Calculated properties

With r2SCAN+SOC, we obtain for a (010) slab of hafnium niobium molybdenum carbide (HfNb₂MoC₄) [No. 12] (7.9 Å thin film) a D(E) averaged from about 0.2 eV below to about 0.2 eV above EF of 0.484 states/eV per atom. Calculations on a (010) slab of InGeTe₃ [No. 11] (6.4 Å thin film) with HSE06 hybrid DFT (remark: doubtful) yield a D(E) averaged from about 0.2 eV below to about 0.2 eV above EF of 0.411 states/eV per atom. With mBEEF, we obtain for the (001) surface of U2RhC2 [I4/mmm] (12.3 Å film) a D(E) averaged from about 0.2 eV below to about 0.2 eV above EF of 1.452 states/eV per atom, a spin polarization ratio near the Fermi energy of 82.87 % and a maximum atom-resolved spin moment of 1.653 μ_B. Calculations on a (010) slab of hafnium tantalum molybdenum carbide (HfTa₂MoC₄) [No. 12] (7.9 Å thin film) with r2SCAN+SOC yield a D(E) averaged from about 0.2 eV below to about 0.2 eV above EF of 0.455 states/eV per atom. Calculations on a (001) slab of intermetallic WIr₃ [No. 59] (9.6 Å thin film) with BEEF-vdW yield a D(E) averaged from about 0.2 eV below to about 0.2 eV above EF of 1.037 states/eV per atom. With r2SCAN+rVV10, we obtain for a (110) slab of intermetallic Sc₅PdNi₄ [No. 123] (8.9 Å thin film) a D(E) averaged from about 0.2 eV below to about 0.2 eV above EF of 0.646 states/eV per atom. With HSE12s, we obtain for a (010) slab of La₆SbBi₅ [No. 12] (13.9 Å thin film) a D(E) averaged from about 0.2 eV below to about 0.2 eV above EF of 0.174 states/eV per atom. With r2SCAN meta-GGA, we obtain for the (110) surface of MoPt [Pmma] (8.1 Å film) a D(E) averaged from about 0.2 eV below to about 0.2 eV above EF of 0.865 states/eV per atom.